According to optB88-vdW, monoclinic Pd₄InGaAl₄ in No. 12 has an electronic DOS in a window of about ±0.2 eV centered on the Fermi energy of 0.257 states/eV per atom.
At the hybrid DFT (HSE06) level, orthorhombic Sc₃B₄ in No. 71 shows a calculated energy gap of 0.00 eV.